Fe1 O7 P2 Zn1 (P1, No. 1) by WC (remark: doubtful: it includes the strain energy of another functional's geometry) -> energy of formation -1.85 eV per atom